Computed values

We ran transition-state theory on HSE06-D3(BJ)//r2SCAN+rVV10 on the reaction Ge2H6(g) → GeH3* + GeH3* (dissociative adsorption; the two halves go to facing atoms of two dimer rows) at whichever two nearby dimer atoms give the lowest path (bare Si and bare Si) on clean Si(001)-(2×1) modelled with a four-dimer supercell (A = 1.18 nm² per surface cell) (remark: r2SCAN+rVV10 missed its lab check on barriers; a spin crossing wasn't calculated; a state with two lone dangling bonds may have a lower, spin-polarized form) and found that its log10 of the rate of crossing the barrier in s⁻¹ (from the gas at 1 Torr, per free site, 400 °C) is 3.7, its log10 of the rate of crossing the barrier in s⁻¹ (from the gas at 1 Torr, per free site, 600 °C) is 3.3, its log10 of the rate of crossing the barrier in s⁻¹ (from the gas at 1 Torr, per free site, 800 °C) is 3.1, its log10 of the rate of crossing the barrier in s⁻¹ (from the gas at 1 Torr, per free site, 1000 °C) is 3.0, its log10 of the rate constant of crossing the barrier in s⁻¹ (from the adsorbed state, 400 °C) is 8.3 and its log10 of the rate constant of crossing the barrier in s⁻¹ (from the adsorbed state, 600 °C) is 9.3.